Computed values

1. NiCuIn4 in I4/mcm: r²SCAN width of the hyperbolic frequency range 0.00 eV, absorptive part ε_2 of the interband dielectric function averaged from 800 to 2500 nm 40
2. ZnCu₃La₂ in Fmmm: r²SCAN width of the hyperbolic frequency range 0.00 eV, absorptive part ε_2 of the interband dielectric function averaged from 800 to 2500 nm 48
3. Sn₃Ni₄MgLa₂ in P-4m2: r²SCAN width of the hyperbolic frequency range 0.00 eV, absorptive part ε_2 of the interband dielectric function averaged from 800 to 2500 nm 29
4. SrCaZn2 in Pmc21: r²SCAN width of the hyperbolic frequency range 0.00 eV, absorptive part ε_2 of the interband dielectric function averaged from 800 to 2500 nm 32
5. AlMg₅Sc₂ in Amm2: r²SCAN width of the hyperbolic frequency range 0.00 eV, absorptive part ε_2 of the interband dielectric function averaged from 800 to 2500 nm 41
6. Au₂Y₅Si₂ in Cmce: r²SCAN width of the hyperbolic frequency range 0.00 eV, absorptive part ε_2 of the interband dielectric function averaged from 800 to 2500 nm 33
7. LaZn2Ga in P63/mmc: r²SCAN width of the hyperbolic frequency range 0.00 eV, absorptive part ε_2 of the interband dielectric function averaged from 800 to 2500 nm 40
8. TiMgSc₂ in P4/mmm: r²SCAN width of the hyperbolic frequency range 0.00 eV, absorptive part ε_2 of the interband dielectric function averaged from 800 to 2500 nm 40
9. Rh₂SrBaGe₂ in P4mm: r2SCAN+rVV10 width of the hyperbolic frequency range 0.00 eV, absorptive part ε_2 of the interband dielectric function averaged from 800 to 2500 nm 20
10. Bi₅ZnBa₂ in I4mm: r2SCAN+rVV10 width of the hyperbolic frequency range 0.00 eV, absorptive part ε_2 of the interband dielectric function averaged from 800 to 2500 nm 46
11. CrTeS in P3m1: r2SCAN+rVV10 width of the hyperbolic frequency range 0.19 eV, absorptive part ε_2 of the interband dielectric function averaged from 800 to 2500 nm 13
12. ScZrZn in Cmcm: r²SCAN width of the hyperbolic frequency range 0.00 eV, absorptive part ε_2 of the interband dielectric function averaged from 800 to 2500 nm 52
13. RhNb₆C₄ in Cmcm: r²SCAN width of the hyperbolic frequency range 0.00 eV, absorptive part ε_2 of the interband dielectric function averaged from 800 to 2500 nm 50
14. V2GeN in P63/mmc: r²SCAN width of the hyperbolic frequency range 0.00 eV, absorptive part ε_2 of the interband dielectric function averaged from 800 to 2500 nm 49
15. PtRh₄Sc₅ in P4/mmm: r²SCAN width of the hyperbolic frequency range 0.00 eV, absorptive part ε_2 of the interband dielectric function averaged from 800 to 2500 nm 36
16. Ni₄YSb₂ in P4₂/mnm: r²SCAN width of the hyperbolic frequency range 0.00 eV, absorptive part ε_2 of the interband dielectric function averaged from 800 to 2500 nm 36